Computed values

CuPtBa2Sb2 in #187 | HSE06 hybrid DFT | mean density of states in a window of roughly ±0.2 eV centred on EF 0.288 states/eV per atom | polycrystalline shear modulus in the Voigt-Reuss-Hill approximation 27.24 GPa | E_Hill 69.99 GPa | stiffness matrix element C11 108.8 GPa | stiffness matrix element C12 58.79 GPa | stiffness matrix element C13 24.31 GPa
MgZnSSe in Pm, -0.8% biaxial strain in the (001) plane | evGW0@r2SCAN | calculated VBM–CBM gap 3.8 eV
V4C2GaSn in #187 | MACE-MPA-0 (machine-learned potential) | polycrystalline shear modulus in the Voigt-Reuss-Hill approximation 87.80 GPa | E_Hill 223.4 GPa | stiffness matrix element C11 310.0 GPa | stiffness matrix element C12 113.1 GPa | stiffness matrix element C13 105.8 GPa | stiffness matrix element C33 222.6 GPa
CsCl-type rhodium aluminide, +1% (110) biaxial strain | HSEsol | calculated VBM–CBM gap 0.0 eV
chalcopyrite silver aluminum ditelluride, +1.5% (100) biaxial strain | GGA-PBEsol | electron effective mass m* 0.10 mₑ
LaIr2Al2 in I4/mmm | r2SCAN meta-GGA | E_form -0.9 eV atom⁻¹
niobium(IV) oxide in #12 | GGA-PBEsol | B0 178 GPa [experiment: NbO2 (tetragonal, I41/a): bulk modulus 234.55 GPa (298 K, isothermal, Hill average from single-crystal constants, ultrasonic pulse)]
Ag2MgSiSe4 in #121 | GGA-PBEsol | electron effective mass m* 0.11 mₑ
Cd2Hg5S4Se3 in R3m | HSE06 hybrid DFT | calculated VBM–CBM gap 0.4 eV
Mn6BSi2 in P-62m, spins ferromagnetic | r2SCAN meta-GGA (remark: doubtful: two programs disagree under PBEsol) | R at 589 nm 53.39 % | extinction coefficient κ (λ = 589 nm) 3.128
Ni4Ti2ZrHfSi4 in #8, +2.4% [100] uniaxial strain | r2SCAN meta-GGA | mean atomic volume 15 Å3/atom
La2TiZnTa2O2 in P-4m2 | HSE06 hybrid DFT (remark: doubtful: the cell is unstable against strain in DFT) | stiffness matrix element C11 58.91 GPa | stiffness matrix element C12 99.55 GPa | stiffness matrix element C13 53.15 GPa | stiffness matrix element C33 88.98 GPa | stiffness matrix element C44 20.70 GPa
Ta5WCo4 in P4/mmm | EAM (force field) | mean atomic volume 15 Å3/atom
Cu2GdO4 in #88 | r2SCAN meta-GGA | largest on-site spin moment 6.957 μB
GaCuMg2Se4 in #40 | r2SCAN meta-GGA | electron effective mass m* 0.13 mₑ
VRe in Imma | HSE06 hybrid DFT | calculated VBM–CBM gap 0.0 eV
AlCu3Nb in #63, -1.5% [001] uniaxial strain | r2SCAN meta-GGA | mean atomic volume 13 Å3/atom
C8H6Te2 in P21/c | HSE06+D3 | mean atomic volume 14 Å3/atom
Ag3Na3As2 in #166 | PET-OMat-S (machine-learned potential) | B0 30 GPa
SnGe2Br6 in #12 | mTASK | median optical transition energy E_med 6.309 eV
VK2Br6 in #225, NSP calculation | mBEEF (remark: doubtful: it includes the strain energy of another functional's geometry) | ΔE with respect to the FM-initialized state 443.3 meV per V atom
SrSn3Ti4O12 in Amm2, -1.5% uniaxial strain along [010] | SG4 (remark: doubtful) | hole effective mass (harmonic mean over directions) 0.848 mₑ
SrGa2AsPO7 in R3 | sX-LDA | calculated VBM–CBM gap 4.5 eV
V3TiC2N2 in #187 | r2SCAN meta-GGA (remark: doubtful) | E_form -0.9 eV atom⁻¹
C7H8P4Te in P21 | r2SCAN+D3(BJ) | mean first-shell distance at the P site 1.806 Å
Ge4S3Te in #38 | r2SCAN meta-GGA (remark: doubtful) | c lattice constant 8.486 Å
Ti2GaCuO6 in #146 | MACE-MPA-0 (machine-learned potential) | B0 175 GPa
Zn7PbO8 in #156, +4.5% biaxial strain parallel to (0001), zero out-of-plane strain | PET-OMAD-S (machine-learned potential) | ΔE vs. the undeformed cell 39.78 meV atom⁻¹ | average in-plane stress (σxx + σyy)/2 (tensile > 0) 10.08 GPa
Pb2SiGe2 in #8 | GGA-PBEsol | E_form 0.3 eV atom⁻¹
monoclinic HfO2 in P21/c, -2.25% biaxial strain in the (001) plane, other dimensions held | GGA-PBEsol | εs 16 [experiment: unstrained HfO2 (monoclinic, P21/c): static permittivity 17]
RhRuZrMg in #111 | r2SCAN+rVV10 | E_form -0.6 eV atom⁻¹
V4W3 in R-3m | MACE-MPA-0 (machine-learned potential) | frequency of the lowest Γ-point optical mode (negative values denote imaginary frequencies) 122.5 1/cm